First-principles data

Task: estimate the the study of adsorption in HSE06+D4 (starting from r²SCAN+rVV10's structures) result for ordered Ge0.5Si0.5S2 (110) [I-4, #82].
Answer: CO adsorption energy (HSE06+D4) -0.33 eV

Task: estimate the the study of adsorption in HSE06+D4 (starting from r²SCAN's structures) result for the (001) surface of Sc2Pt [Pnma].
Answer: CO adsorption energy (HSE06+D4) -3.10 eV